{"compound": "reaction Ru(cymene)(tmm)* → Ru(CH2C(CH)CH2)(cymene)* + H* on Ru(0001) precovered with 7.5 CO per nm²", "system": "1.59 nm² cell, cymene: p-cymene, tmm: trimethylenemethane", "method": "RPBE//rev-vdW-DF2", "remark": "a lower path may have been missed; any barrier to entering the layer is left out", "TS energy vs. gas-phase reactant [eV]": 1.98}
{"compound": "the reaction CH3CH2OH* → CH3CH2O* + H* on Mo(110) precovered with 2.3 (EtCp) per nm²", "system": "1.75 nm² cell", "method": "r2SCAN+rVV10//rev-vdW-DF2", "remark": "the same calculation in rev-vdW-DF2 missed its lab check on clean surfaces' barriers; any barrier to entering the layer is left out", "TS energy vs. gas-phase reactant [eV]": -0.38}
{"compound": "bond-breaking step H2O2* → OOH* + hydrogen adatom on iridium (111) with a preadsorbed CH2CHCH2 density of 2.9 nm⁻²", "system": "1.03 nm² cell", "method": "RPBE//rev-vdW-DF2", "remark": "any barrier to entering the layer is left out", "TS energy vs. gas-phase reactant [eV]": 1.07}